| formula | space group | method | result |
|---|---|---|---|
| GaPdRuMn | #216 | r²SCAN | 4s-projected electron count per Ga site in the occupied bands 1.2; EF-referenced center of mass of the occupied Ga 4s partial DOS -7.27 eV; 4p-projected electron count per Ga site in the occupied bands 2.3; EF-referenced center of mass of the occupied Ga 4p partial DOS -3.84 eV |
| NbOI3 | #5 | r2SCAN+rVV10 | 4d-projected electron count per Nb site in the occupied bands 3.2; centroid of the occupied Nb 4d PDOS (E_VBM = 0) -3.45 eV; 2p-projected electron count per O site in the occupied bands 4.7; centroid of the occupied O 2p PDOS (E_VBM = 0) -4.22 eV; 5p-projected electron count per I site in the occupied bands 5.1; centroid of the occupied I 5p PDOS (E_VBM = 0) -1.96 eV |
| CuInHfTe2Se | Cmcm | r2SCAN+rVV10 | 5s-projected electron count per Te site in the occupied bands 1.7; centroid of the occupied Te 5s PDOS (E_VBM = 0) -11.61 eV; 5p-projected electron count per Te site in the occupied bands 4.4; centroid of the occupied Te 5p PDOS (E_VBM = 0) -3.12 eV; 4p-projected electron count per Se site in the occupied bands 4.7; centroid of the occupied Se 4p PDOS (E_VBM = 0) -4.05 eV |
| Cr4In2Cu3Se12 | #12 | r²SCAN | 3d-projected electron count per Cu site in the occupied bands 9.6; EF-referenced center of mass of the occupied Cu 3d partial DOS -2.16 eV; 5s-projected electron count per In site in the occupied bands 1.0; EF-referenced center of mass of the occupied In 5s partial DOS -6.12 eV; 5p-projected electron count per In site in the occupied bands 1.7; 3d-projected electron count per Cr site in the occupied bands 4.7 |